According to HSE06, monoclinic Li5AsO (C2/c) has a theoretical direct gap E_g^dir of 2.12 eV and a theoretical band gap including spin-orbit coupling of 2.08 eV.